Compound & System & Functional & Remark & Smallest Cu-Cu separation within the cluster [angstrom] & d_min to surface Cl [angstrom] & qB(cluster) [e] & Total Hirshfeld spin moment of the cluster [Bohr magnetons] & Cluster/support interaction energy with the isolated cluster kept at its adsorbed geometry (positive for attraction) [eV] \\
\hline
6-atom Cu cluster adsorbed on Cl-passivated Si(100)-2×1, one Cl bonded to every dimer atom & lowest heaped or upright form & r2SCAN+rVV10 & an atom lies within the surface & 2.22 & 2.13 & 0.34 & 0.0 & 5.31 \\